europium(II) phosphate (R-3m, No. 166)
functional: DFT-PBE
density: 6.26 g/cm³
cohesive energy: 5.69 eV/atom

Ga7Li2 (R3m, No. 160)
functional: DFT-r2SCAN
density: 4.91 g/cm³
energy above competing phases: -27 meV/atom
cohesive energy: 2.79 eV/atom